## the aqueous cleavage of the Ge-O bond of Ge(OH)3-OGe(OH)3 (a cluster model of GeO2) by acid hydrolysis with H3O⁺, 6 further explicit waters, etchant at 1 mol/L, associative path
r2SCAN-D4/SMD//B3LYP-D4 results
remark: this method missed its lab check; probably too high, as the hydronium must stay beside the bond
G_rel of the 3rd intermediate (adduct, T = 25 °C, zero at isolated reactants): 28.9 kJ/mol
ΔG‡ of TS4 (Ge–O bond scission) measured from the separated reactants at 25 °C: 33.6 kJ/mol
ΔG of the product complex vs. separated reactants (25 °C): 8.6 kJ/mol

## Mn substituting for Mo at the coincidence interface of tetragonal MoSi2(110) with Ti(0001), 1 solute per 0.71 nm², 4:9 surface unit cell match, twist angle 0.1°, Ti strain 2.8% and 2.5%
r²SCAN results
remark: not checked against measurements; an idealized interface, with no sites tried inside the Ti
energy of the solute at its most stable segregation site minus that on a substitutional site in bulk MoSi2: -0.80 eV

## InP (F-43m) with 6.25% of the In atoms replaced by Al (1.2×10²¹ cm⁻³), neutral dopants in a periodic supercell, lattice constants fixed at the undoped r2SCAN+rVV10 values, without SOC
HSE06 on r2SCAN geometries results
remark: not checked against measurements
free carriers per dopant in the host bands: 0.00
calculated EC − EV of the undoped host: 1.389 eV
calculated minimum filled-to-empty band gap E_gap of the doped material across the Brillouin-zone sampling points: 1.448 eV

## zinc-blende ZnS(110) at one H2S per top Zn, of which 1/3 have split into SH and H, N atom (in NH4, which has no bond to the surface; bonded to 4 H; donating 3 H bonds to S) of reacted NH3 (turned into NH4 (with H from the slab, with no bond to the surface)), adsorbate coverage of 0.82 per nm²
r2SCAN ΔSCF on r2SCAN+rVV10 geometries results
remark: not checked against measurements; the surface is metastable, as it has a lower form; other products may be lower
N 1s BE shift from N with 3 bonded H neighbors in NH3 vapor: 1.58 eV
ΔBE_initial(N 1s) vs. N bonded to 3 H in NH3(g): 3.94 eV
core-hole screening part of the N 1s CLS relative to N coordinated to 3 H in an isolated NH3 molecule: -2.36 eV

## bulk diffusion of Al in Cu
r2SCAN+rVV10 results
remark: the same calculation in r2SCAN missed its lab check
energy penalty for substitutional occupancy by Al relative to its most stable state there: 0.00 eV
energy of the Al_Cu–V_Cu pair relative to the most stable Al state there: 1.22 eV

## aqueous cleavage of the Ge-H bond of Ge(GeH3)3-H (a cluster model of germanium) by acid hydrolysis with H3O⁺, 1 M etchant, +3 explicit H2O, direct reaction, no adduct formed
r2SCAN-D4/SMD//B3LYP-D4 results
remark: this method missed its lab check; the change with temperature is unreliable; ωB97M-V's barriers for Ge and SiGe are far above those from measured etch rates
log10 k (Eyring, per bond, k in s⁻¹, 80 °C, 1 M etchant): -8.5
log10 k (Eyring, per bond, k in s⁻¹, 160 °C, 1 M etchant): -6.2

## HF-induced splitting of AlCl2(H2O)-AsH2 (AlAs model cluster) at its Al–As bond under aqueous conditions, 1 M etchant, +3 explicit H2O, direct reaction, no adduct formed
PBE0-D3(BJ)/SMD//B3LYP-D4 results
remark: this method missed its lab check; includes the metal's uptake of water; the metal may hold too few waters
ΔGRC relative to isolated reactants (T = 25 °C): -8.0 kJ/mol
G(TS1) − G(separated reactants) for H transfer at 25 °C: 21.2 kJ/mol
Gibbs free energy of the intermediate (bond intact, no new ligand other than water on the metal) relative to the separated reactants at 25 °C: -51.5 kJ/mol
Gibbs energy of the second transition state relative to the separated reactants (Al-F forms, Al-As breaks and 2 H transfers, 25 °C): 7.3 kJ/mol
ΔG of the product complex vs. separated reactants (25 °C): -103.2 kJ/mol

## rutile stannic oxide, gallium-on-tin substitution adjacent to a gallium-on-tin substitution, q = -1, S = 1/2, approximate Cs symmetry
HSE results
total gallium spin population: -0.01 electrons
total oxygen spin population: 1.02 electrons
total tin spin population: -0.01 electrons